First-principles data

1. V9Se8 (space group P1): PET-OMAD-S (machine-learned potential) bulk modulus 99 GPa
2. Mn5Si2Al (space group I4/mmm): MACE-MPA-0 (machine-learned potential) bulk modulus 143 GPa